Computed values

CuGaSeTe (Cc, monoclinic) by MACE-MPA-0 (machine-learned potential) → average volume per atom 25.4 Å³/atom
ordered Hf0.5Zr0.5O2 (I-4m2, tetragonal) by DFT (r2SCAN) → average volume per atom 14.2 Å³/atom